DFT results

Within r2SCAN+rVV10, Ba2 Cu1 Np1 S5 (Cmc21) is found to have a band centre from the valence band top (filled shells, Np 5f) of -1.17 eV, an electrons per atom (filled shells, S 3p) of 4.9 and a band centre from the valence band top (filled shells, S 3p) of -2.35 eV.